Computed values

BaCaO6Zr2 [Pm, No. 6] by DFT-LDA -> computed E_g^dir 3.355 eV
rock-salt lead sulfide by GW (G0W0@PBE) -> computed E_g^dir 0.492 eV [observed: smallest direct gap = 0.41 eV (rocksalt, 300 K)]
cesium silver antimony bromide (Cs2AgSbBr6) [Fm-3m, No. 225], with the lattice vectors of Cs2AgSbI6 by PBE0@PBE -> computed E_g^dir 3.246 eV
YAgSTe [Pmm2] by DFT (PBEsol) -> computed E_g^dir 0.529 eV